Calculated properties

| formula | symmetry | functional | result |
|---|---|---|---|
| Rb2BiCo3F12 | C2/m | r2SCAN+U | hole mass (along b) 4.0 m_e |
| CrMoP2 | P6_3/mmc | r²SCAN | quadrupole coupling size (Cr) 11.1 MHz; highest NQR line (Cr) 5.67 MHz; field gradient Vzz (P) -0.72 ×10²¹ V/m²; field gradient's asymmetry (P) 0.67 |